DFT results

detailed balance with unit sticking on optB88-vdW//rev-vdW-DF2 gives atomic Br adsorbed on Si-terminated hexagonal MoSi2(10-11) (remark: the same calculation in rev-vdW-DF2 missed its lab check on binding energies; the surface itself rearranges) a log10(k_des/s⁻¹) at 200 °C of -18.5, a log10(k_des/s⁻¹) at 300 °C of -12.7 and a log10(k_des/s⁻¹) at 400 °C of -8.7. detailed balance with unit sticking on r2SCAN+rVV10//rev-vdW-DF2 gives HF adsorbed on Mo(321) (remark: the same calculation in rev-vdW-DF2 missed its lab check on binding energies) a log10(k_des/s⁻¹) at 200 °C of 7.6, a log10(k_des/s⁻¹) at 300 °C of 8.8 and a log10(k_des/s⁻¹) at 400 °C of 9.6. detailed balance with unit sticking on RPBE//rev-vdW-DF2 gives Ru(0001) with adsorbed BHF2 (remark: the same calculation in rev-vdW-DF2 missed its lab check on binding energies) a log10(k_des/s⁻¹) at 200 °C of 12.0, a log10(k_des/s⁻¹) at 300 °C of 12.6 and a log10(k_des/s⁻¹) at 400 °C of 13.0.